free-standing fluorite-type CeO₂ (Fm-3m) nanosheet with (100) faces and 6 cation layers, 3 H₂O adsorbed on each surface per 29 Å² cell
functional: PBEsol on r2SCAN+rVV10 geometries
remark: not checked against measurements
energy relative to the bulk cubic (fluorite, Fm-3m) phase and free H2O at 0 K: -99.9 meV per cation